Crystal	Symmetry	Theory	ΔH$_f$ [eV per atom]
Sr$_2$Pr$_2$FeGa$_2$ReO$_{12}$	C2/c	r²SCAN	-2.62